Computed values

At the PBEsol level, PtTe2 in P-3m1 (-1.6% biaxial strain in the (0001) plane) (remark: doubtful: it relaxed to a cell whose proportions differ from the given one's by over 8%) shows a N(E) within ~0.2 eV of EF of 0.434 states/eV per atom, a Fermi-surface average of vF of 5.893 10⁵ m/s, a ΔE vs. the undeformed cell of 6.895 meV/atom and a half-trace of the in-plane stress tensor (compression negative) of -2.711 GPa. According to PBEsol, HfTi4Mn in C2/m (-1.2% biaxial strain in the (001) plane) has a N(E) within ~0.2 eV of EF of 0.849 states/eV per atom, a ΔE vs. the undeformed cell of 3.876 meV/atom and a half-trace of the in-plane stress tensor (compression negative) of -3.229 GPa. At the PBEsol+SOC level, cubic ZrIrCoAl in F-43m (+2.4% (001) biaxial strain, out-of-plane dimension fixed) shows a N(E) within ~0.2 eV of EF of 0.361 states/eV per atom, a maximum local spin moment of 1.000 Bohr magnetons and a maximum absolute local orbital moment of 0.022 Bohr magnetons. At the LDA level, Na2AgSn in F-43m shows a N(E) within ~0.2 eV of EF of 0.370 states/eV per atom, a Fermi-surface average of vF of 7.322 10⁵ m/s, a Hill shear modulus of 19.28 GPa, a polycrystalline Young's modulus (Hill) of 50.39 GPa, an elastic modulus C11 of 57.35 GPa and an elastic modulus C12 of 36.56 GPa.